DFT results

When the reaction Si-C + NH3 → Si-NH2 + H-C of one molecule with one Si-C bond in OSG network (SiCOH) of composition Si32C16O48H32 whose bridging units are 25% CH2 (for one 1.84 Å Si–C bond selected for low product energy, attacked Si coordinated by 3 O and 1 C, leaving C by 2 H and 2 Si, at 106°, 111° and 117° to the breaking bond) is calculated with r2SCAN+rVV10 (remark: this method missed its lab check on reaction energies; the glass is a bond-switching model), the Gibbs free energy of reaction at 25 °C with each gas at 1 bar is -0.17 eV, the Gibbs free energy of reaction at 400 °C with each gas at 1 bar is 0.37 eV and the Gibbs free energy of reaction at 900 °C with each gas at 1 bar is 1.04 eV.

We ran r2SCAN+rVV10 on the reaction Sn-O + HF → Sn-F + H-O of one molecule with one Sn-O bond in amorphous-phase SnO2 (for cleavage of one 2.05 Å bond selected for a low transition-state energy, where the attacked Sn has 5 O neighbors and the departing O has 3 Sn neighbors, with angles of 106° and 126° to the bond at that O) (remark: this method missed its lab check on reaction energies; a learned potential made the glass; other bonds change too; the search is unsure in glasses with a metal; the molecule falls apart with no barrier; the attacked bond doesn't fully break) and found that its Gibbs free energy of reaction at 25 °C with each gas at 1 bar is -0.63 eV, its Gibbs free energy of reaction at 400 °C with each gas at 1 bar is -0.05 eV and its Gibbs free energy of reaction at 900 °C with each gas at 1 bar is 0.70 eV.

When the reaction B-C + HF → B-F + H-C of one molecule with one B-C bond in Si28B24N54C8H10 model of amorphous SiBCN with 8 at.% hydrogen (for cleavage of one typical 1.57 Å bond between the attacked B center with 2 N and 1 C ligands and a leaving C shared by 2 B and 2 Si at 108, 113 and 114 degrees to that bond) is calculated with r2SCAN+rVV10 (remark: this method missed its lab check on reaction energies; the glass is a bond-switching model; this glass's gap and easiest reactions may be those of defects; the molecule splits at another bond first), the Gibbs free energy of reaction at 25 °C with each gas at 1 bar is -0.49 eV, the Gibbs free energy of reaction at 400 °C with each gas at 1 bar is 0.10 eV and the Gibbs free energy of reaction at 900 °C with each gas at 1 bar is 0.88 eV.

When the reaction Si-O + HBr → Si-Br + H-O of one molecule with one Si-O bond in porous organosilica glass (SiCOH) with Me/Si = 2/3 (simulation cell: Si27C18O45H54) (one bond chosen for a low TS, 1.64 Å long, coordination 3 O + 1 C at the attacked Si and 2 Si at the leaving O, angle at that O 133°) is calculated with r2SCAN+rVV10 (remark: this method missed its lab check on reaction energies; the glass is a bond-switching model), the Gibbs free energy of reaction at 25 °C with each gas at 1 bar is 0.65 eV, the Gibbs free energy of reaction at 400 °C with each gas at 1 bar is 1.19 eV and the Gibbs free energy of reaction at 900 °C with each gas at 1 bar is 1.88 eV.

We ran r2SCAN+rVV10 on the reaction Si-H + H2O → Si-OH + H2 of one molecule with one Si-H bond in amorphous hydrogenated silicon-rich nitride (SiN:H) with 13 atomic percent hydrogen (simulation cell Si52N56H16) (at one 1.49 Å bond picked for a low transition state and for a low product, with the attacked Si bonded to 2 H and 2 N, and the leaving H to 1 Si) (remark: this method missed its lab check on reaction energies; the glass is a bond-switching model) and found that its ΔG of reaction with the byproduct outgassed at 25 °C, 1 bar per gas is -1.37 eV, its ΔG of reaction with the byproduct outgassed at 400 °C, 1 bar per gas is -1.23 eV and its ΔG of reaction with the byproduct outgassed at 900 °C, 1 bar per gas is -1.09 eV.

When the reaction Si-N + HF → Si-F + H-N of one molecule with one Si-N bond in a-SiCN:H (39 at.% H, Si36N22C28H54) (cleavage of one typical 1.77 Å bond between the attacked Si (bonded to 1 N, 3 C) and N (bonded to 3 Si, at 113° and 119° to the cleaved bond)) is calculated with r2SCAN+rVV10 (remark: this method missed its lab check on reaction energies; the glass is a bond-switching model), the Gibbs free energy of reaction at 25 °C with each gas at 1 bar is 0.43 eV, the Gibbs free energy of reaction at 400 °C with each gas at 1 bar is 0.99 eV and the Gibbs free energy of reaction at 900 °C with each gas at 1 bar is 1.71 eV.

We ran r2SCAN+rVV10 on the reaction Al-O + HF → Al-F + H-O of one molecule with one Al-O bond in amorphous Zr2Al2O7 (at one 1.76 Å bond picked for a low product, with the attacked Al bonded to 4 O, and the leaving O to 3 Al at angles of 116° and 141° to the bond) (remark: this method missed its lab check on reaction energies; a learned potential made the glass; other bonds change too; the search is unsure in glasses with a metal; the molecule splits at another bond first; the attacked bond doesn't fully break) and found that its Gibbs free energy of reaction at 25 °C with each gas at 1 bar is -0.78 eV, its Gibbs free energy of reaction at 400 °C with each gas at 1 bar is -0.18 eV and its Gibbs free energy of reaction at 900 °C with each gas at 1 bar is 0.61 eV.

When the reaction B-O + H2O → B-OH + H-O of one molecule with one B-O bond in BPSG with an atomic ratio B:P:Si = 3:2:14 (modeled as Si28B6P4O75) (one site chosen for a low-lying TS, bond length 1.37 Å, attacked B neighbors: 3 O, leaving O neighbors: 1 B + 1 Si, B–O–Si angle: 123°) is calculated with r2SCAN+rVV10 (remark: this method missed its lab check on reaction energies; the glass is a bond-switching model; other bonds change too), the Gibbs free energy of reaction at 25 °C with each gas at 1 bar is 0.15 eV, the Gibbs free energy of reaction at 400 °C with each gas at 1 bar is 0.80 eV and the Gibbs free energy of reaction at 900 °C with each gas at 1 bar is 1.63 eV.

We ran r2SCAN+rVV10 on the reaction S-S + HF → S-F + H-S of one molecule with one S-S bond in amorphous-phase GeS2 (at one 2.06 Å bond picked for a low transition state, with the attacked S bonded to 2 S, and the leaving S to 1 S and 1 Ge at an angle of 96° to the bond) (remark: this method missed its lab check on reaction energies; a learned potential made the glass) and found that its Gibbs free energy of reaction at 25 °C with each gas at 1 bar is 1.62 eV, its Gibbs free energy of reaction at 400 °C with each gas at 1 bar is 2.14 eV and its Gibbs free energy of reaction at 900 °C with each gas at 1 bar is 2.79 eV.

When the reaction Si-O + NH3 → Si-NH2 + H-O of one molecule with one Si-O bond in amorphous-phase Si4O5N2 (for one representative 1.61 Å Si–O bond, attacked Si coordinated by 3 O and 1 N, leaving O by 2 Si, Si–O–Si angle 149°) is calculated with r2SCAN+rVV10 (remark: this method missed its lab check on reaction energies; a learned potential made the glass; other bonds change too), the Gibbs free energy of reaction at 25 °C with each gas at 1 bar is 2.25 eV, the Gibbs free energy of reaction at 400 °C with each gas at 1 bar is 2.90 eV and the Gibbs free energy of reaction at 900 °C with each gas at 1 bar is 3.72 eV.

When the reaction Al-N + HBr → Al-Br + H-N of one molecule with one Al-N bond in amorphous-phase AlN (one typical site: 1.9 Å bond, attacked Al with 4 N neighbors, leaving N with 4 Al neighbors, angles to the bond 112°, 116° and 121°) is calculated with r2SCAN+rVV10 (remark: this method missed its lab check on reaction energies; a learned potential made the glass; other bonds change too; the search is unsure in glasses with a metal; the molecule falls apart with no barrier; the attacked bond doesn't fully break), the Gibbs free energy of reaction at 25 °C with each gas at 1 bar is 4.29 eV, the Gibbs free energy of reaction at 400 °C with each gas at 1 bar is 4.94 eV and the Gibbs free energy of reaction at 900 °C with each gas at 1 bar is 5.77 eV.

When the reaction Si-O + HF → Si-F + H-O of one molecule with one Si-O bond in amorphous MgSiO3 (at one 1.62 Å bond picked for a low product, with the attacked Si bonded to 4 O, and the leaving O to 1 Si and 2 Mg at angles of 91° and 170° to the bond) is calculated with r2SCAN+rVV10 (remark: this method missed its lab check on reaction energies; a learned potential made the glass; other bonds change too; the search is unsure in glasses with a metal; the molecule splits at another bond first), the Gibbs free energy of reaction at 25 °C with each gas at 1 bar is -0.77 eV, the Gibbs free energy of reaction at 400 °C with each gas at 1 bar is -0.22 eV and the Gibbs free energy of reaction at 900 °C with each gas at 1 bar is 0.46 eV.